Au4Sr4As3P in Imm2, ε_biax = -1% in the (001) plane / HSE / calculated energy gap 0.68 eV
K5H4F in R-3m / GGA-PBEsol / C13 10.15 GPa / C33 31.89 GPa / C44 13.41 GPa / VRH Poisson's ratio 0.214 / longitudinal wave velocity of the polycrystalline aggregate 4.440 km/s / polycrystalline shear wave velocity 2.678 km/s
In2Ba3As2P2 in C2 / r²SCAN+D4 / hole effective mass (harmonic mean over directions) 0.387 m₀ / excess enthalpy over a mechanical mixture of C2/c Ba3In2P4 and C2/c Ba3In2As4 3.656 meV/atom
Rh7Ti in Fm-3m, ε_biax = +3% in the (001) plane / WC / electronic density of states near the Fermi level (within about 0.2 eV) 0.973 states/eV per atom
zinc-blende MgSe, ε_biax = -0.75% in the (110) plane / r²SCAN / energy relative to the unstrained structure 0.795 meV/atom / ⟨σ∥⟩ (tension positive) -0.629 GPa
Ge4SSeTe2 in R3m, ε_biax = -1% in the (0001) plane / HSE12s / calculated energy gap 0.34 eV
TeCl in C2/m / rev-vdW-DF2 (remark: doubtful: it includes the strain energy of another functional's geometry) / formation energy from the elements -0.46 eV atom⁻¹
W3Nb2TaC3 in P3m1 / GGA-PBEsol (remark: without LO-TO splitting) / maximum zone-center phonon frequency (no LO-TO splitting) 679 cm-1